{"formula": "monoclinic HfO₂", "sg": "P2₁/c", "case": "Si_Hf defect, defect charge of 0", "xc": "r2SCAN", "remark": "such values missed their lab check", "initial-state O 1s ΔBE referenced to the defect-free host (1 atom, distance to defect center 3.4 Å, algebraic minimum over 2 nonequivalent sites at that distance) [eV]": 0.03, "initial-state O 1s core-level binding energy shift relative to the pristine crystal for an atom 3.4 Å from the defect center (higher value of 2 inequivalent site types at that distance) [eV]": 0.10, "O 1s EB(defective) − EB(pristine) in the initial-state picture for an atom 3.5 Å from the defect centre [eV]": 0.04}
{"formula": "low quartz (SiO₂)", "case": "C_Si-Hf_Si complex, defect charge of 0", "xc": "r2SCAN", "remark": "such values missed their lab check", "O 1s EB(defective) − EB(pristine) in the initial-state picture for an atom 3.1 Å from the defect centre [eV]": -0.30, "Si 2p EB(defective) − EB(pristine) in the initial-state picture for an atom 3.2 Å from the defect centre [eV]": 0.21, "Si 2p EB(defective) − EB(pristine) in the initial-state picture for an atom 3.5 Å from the defect centre [eV]": 0.23, "Si 2p EB(defective) − EB(pristine) in the initial-state picture for an atom 3.7 Å from the defect centre [eV]": -0.26, "Si 2p EB(defective) − EB(pristine) in the initial-state picture for an atom 3.8 Å from the defect centre [eV]": 0.11, "Si 2p EB(defective) − EB(pristine) in the initial-state picture for an atom 4.1 Å from the defect centre [eV]": -0.21}